When a (100) film of Zr2ZnIn (about 11 Å thick ({110} on the underlying tetragonal axes)) is calculated with DFT-r2SCAN, the work function φ is 3.91 eV.

We ran BEEF-vdW on the (110) face of Au2BiMg in P4/mmm, tetragonal (film thickness 12.1 Å) and found that its work function φ is 4.38 eV.

We ran DFT-HSE06 on the (110) face of MnP-type palladium monogermanide (film thickness 9.1 Å) and found that its work function φ is 4.43 eV.

We ran DFT-HSE06 on the (100) face of BCuSc in Cmcm, orthorhombic (film thickness 6.8 Å) and found that its work function φ is 4.01 eV.

We ran DFT-r2SCAN on the (100) face of AgAu8Pd2 in C2/m, monoclinic (film thickness 14.0 Å) and found that its work function φ is 4.85 eV.

We ran vdW-DF on the (001) face of La2Mg in Cmcm, orthorhombic (film thickness 8.6 Å) (remark: doubtful: the cells may differ in a second way, such as a distortion that only some of them made, so their differences needn't come from the stated change) and found that its work function φ is 2.32 eV.

We ran rev-vdW-DF2 on a (101) film of Sc3Ru2Pt (about 12 Å thick ({310} on the underlying cubic axes)) and found that its work function φ is 3.60 eV.

When the (10-11) face of Cu7In6 in R-3m, rhombohedral (film thickness 4.4 Å) is calculated with r2SCAN+D3(BJ)-ATM, the work function φ is 4.25 eV.